When Ir incorporated on the Co sublattice in CoSi (P213) is calculated with RPBE (remark: not checked against measurements), the relative formation energy of Ir (most stable site = 0) under extreme Co-rich conditions, at which a native defect forms at no energy cost is 0.00 eV, the relative formation energy of Ir (most stable site = 0) under extreme Si-rich conditions, at which a native defect forms at no energy cost is 0.00 eV and the ΔEf relative to the most stable Ir site (midpoint chemical potentials) is 0.00 eV.